First-principles data

[r²SCAN] Ni-atom interstitial in amorphous SiCN:H film material with hydrogen concentration of 21 at.%, charge state +1, averaged over cells (remark: the glass is a bond-switching model): Bader charge on the nickel (Ni) atom at the migration transition state = 0.46 e, total magnetic moment at the transition state of migration = 1 μ_B, nearest-neighbor distance of Ni at the transition state of migration = 1.87 Å, transition-state strain energy of the glass matrix for migration = 0.54 eV
[r²SCAN] PtAl2 (space group Fm-3m), Ni on Al's site: partial charge on nickel from Bader analysis = 0.11 e, local magnetic moment on Ni = 0 μ_B, Ω_rel = -4.6 Å³, shortest Ni-Pt interatomic distance = 2.53 Å, shortest Ni-Al interatomic distance = 2.92 Å